Crystal  Symmetry  System  Method  Remark  Result  expt.
hexagonal Co (10-10) on top of WC (10-10), lattice match 3  -  -  r²SCAN+rVV10  -  work of interfacial separation 4.85 J/m²; minimum atom–atom distance between film and substrate 1.92 Å; V_CPD -0.636 eV  -
Fd-3m ZnGa2O4(100) on Fd-3m Co3O4(100)  -  -  r²SCAN+rVV10 with HSE06 band edges  -  VBO (film − the substrate) -1.49 eV; CBO (film − the substrate) -0.269 eV  -
In (001) on top of PrN (100)  -  -  r²SCAN+rVV10  -  minimum atom–atom distance between film and substrate 2.34 Å; interface dipole 1.29 eV  -
film of Y2GeO5 (110) on cubic C (100)  -  -  r²SCAN+rVV10 with HSE06 band edges  -  VBO (film − the substrate) -3.05 eV; CBO (film − the substrate) -2.49 eV  -
In0.5Ga0.5As0.9375Sb0.0625/Al0.5625Ga0.4375As0.4375Sb0.5625 interface, coherently strained to (001)-oriented InP  -  -  HSE06 + spin-orbit coupling  -  CBO (second layer − the first layer) 1.02 eV; VBO (first layer − the second layer) -0.138 eV; calculated E_g(first layer) 0.562 eV; calculated E_g(second layer) 1.45 eV  -
TiSi2 (021) [Cmcm] on top of c-BN (110)  -  -  r²SCAN+rVV10  -  minimum atom–atom distance between film and substrate 1.78 Å; interface dipole -0.0726 eV  -
In0.125Ga0.875As0.125Sb0.875/AlxGa1−xSb (x = 0.25) interface, coherently strained to (001)-oriented GaSb  -  -  HSE06 + spin-orbit coupling  -  CBO (second layer − the first layer) 0.391 eV; VBO (first layer − the second layer) 0.0847 eV; calculated E_g(first layer) 0.404 eV; calculated E_g(second layer) 0.880 eV  -
film of MgO2H2 (0001) on CaMg2N2 (0001)  -  -  r²SCAN+rVV10 with HSE06 band edges  -  VBO (film − the substrate) -2.76 eV; CBO (film − the substrate) 0.482 eV  -
CaO (100) on top of La2SiO5 (10-1), lattice match 2  -  -  r²SCAN+rVV10  -  work of interfacial separation 0.697 J/m²; minimum atom–atom distance between film and substrate 2.29 Å; interface dipole -0.983 eV  -
C2HfTa  Fd-3m  -  r2SCAN meta-GGA  -  ρ 13.58 g/cc; energy above the lowest-energy combination of other phases -14 meV atom⁻¹; cohesive energy (E_coh) 8.32 eV atom⁻¹; DOS at the Fermi level 0.27 per eV per atom  Ta0.5Hf0.5C (alloy, rock salt, Fm-3m): density 13.6 g/cm³ (X-ray diffraction)
Ge/Al0.875Ga0.125As0.8125Sb0.1875 interface, coherently strained to (110)-oriented GaAs  -  -  HSE06 + spin-orbit coupling  -  VBO (first layer − the second layer) 0.799 eV; calculated E_g(first layer) 0.711 eV; calculated E_g(second layer) 1.46 eV  -
Pt (110) on top of ZrRu (110)  -  -  r²SCAN+rVV10  -  work of interfacial separation 4.91 J/m²; minimum atom–atom distance between film and substrate 2.56 Å; V_CPD 1.13 eV  -
RuSi (110) on top of Nd2O2Se (01-11)  -  -  r²SCAN+rVV10  -  work of interfacial separation 1.30 J/m²; minimum atom–atom distance between film and substrate 1.69 Å; interface dipole 1.95 eV  -
NZr(20-21) surface  P6_3/mmc  -  r2SCAN meta-GGA  -  surface energy γ 2.17 J/m²  -
RbBr (100) on top of Sr4P2O (001)  -  -  r²SCAN+rVV10  -  work of interfacial separation 0.645 J/m²; minimum atom–atom distance between film and substrate 3.10 Å; interface dipole -0.619 eV  -
CdSe/ZnSe1−xTex (x = 0.8125) interface, coherently strained to (001)-oriented ZnTe  -  -  HSE06 + spin-orbit coupling  -  CBO (second layer − the first layer) 1.11 eV; VBO (first layer − the second layer) -0.715 eV; calculated E_g(first layer) 1.38 eV; calculated E_g(second layer) 1.78 eV  -
ZrRu (110) on top of Sb2Te (0001)  -  -  r²SCAN+rVV10  -  work of interfacial separation 1.95 J/m²; minimum atom–atom distance between film and substrate 2.58 Å; V_CPD -0.0470 eV  -
Ni3P (110) on top of LaOBr (001)  -  -  r²SCAN+rVV10  this method failed a lab check: work of separation  work of interfacial separation 0.419 J/m²  -
film of CdCl2 (0001) on Pd3P2S8 (0001)  -  -  r²SCAN+rVV10 with HSE06 band edges  -  VBO (film − the substrate) -1.69 eV; CBO (film − the substrate) 0.647 eV  -
film of NaI (100) on YPtSb (100), lattice match 2  -  -  r²SCAN+rVV10 with HSE06 band edges  -  VBO (film − the substrate) -3.51 eV; CBO (film − the substrate) 0.313 eV  -
I-42d ZnGeAs2(110) on Fd-3m Ge(110)  -  -  r²SCAN+rVV10  -  work of interfacial separation 2.08 J/m²; minimum atom–atom distance between film and substrate 2.39 Å; interface dipole -0.0411 eV  -
Ge/Ge0.875Sn0.125 on Si0.25Ge0.75(110)  -  -  HSE06 + spin-orbit coupling  -  CBO (second layer − the first layer) -0.229 eV; VBO (first layer − the second layer) -0.275 eV; calculated E_g(first layer) 0.646 eV; calculated E_g(second layer) 0.142 eV  -
Ti2O (0001) on top of Cu2SnTe3 (101)  -  -  r²SCAN+rVV10  -  work of interfacial separation 2.62 J/m²; minimum atom–atom distance between film and substrate 2.50 Å; V_CPD 0.424 eV  -
2D heterostructure PtO2/GaS  -  -  r²SCAN+rVV10 with HSE06 band edges  -  CBO (top layer − the bottom layer) -1.22 eV  -
TaSb2 (001) on top of cubic CdS (110)  -  -  r²SCAN+rVV10  this method failed a lab check: work of separation  work of interfacial separation 1.79 J/m²  -
film of cubic ZnS (110) on AgGaTe2 (101)  -  -  r²SCAN+rVV10 with HSE06 band edges  -  VBO (film − the substrate) -1.64 eV; CBO (film − the substrate) 0.706 eV  -
film of InGaZnO4 (11-20) on BeSe (110)  -  -  r²SCAN+rVV10 with HSE06 band edges  -  VBO (film − the substrate) -2.48 eV; CBO (film − the substrate) -2.83 eV  -
AlO4Sb  I4_1md  partner: Ag(001)  r2SCAN meta-GGA  -  work of adhesion W_ad on Ag(001) (r2SCAN) 0.81 J/m²  -
stage-1 C6Li  -  -  r2SCAN meta-GGA  -  elastic shear modulus 126 GPa; Young's modulus of elasticity 299 GPa  -
Fm-3m VH2(111) on P63/mmc Li3As(0001), fit 2  -  -  r²SCAN+rVV10  -  minimum atom–atom distance between film and substrate 1.75 Å; interface dipole 1.63 eV  -
PbTiO3/NaTaxSb1−xO3 (x = 0.5) interface, coherently strained to (001)-oriented NaSbO3  -  -  a dielectric-dependent hybrid + spin-orbit coupling  -  VBO (first layer − the second layer) 2.08 eV; calculated E_g(first layer) 2.22 eV; calculated E_g(second layer) 5.53 eV  -
MgTa on amorphous SiO2  -  -  r2SCAN meta-GGA  a learned potential made the glass  eWF 3.35 eV; work function of the metal surface exposed by separating the interface 3.28 eV; unrelaxed W_sep 1.29 J/m²  -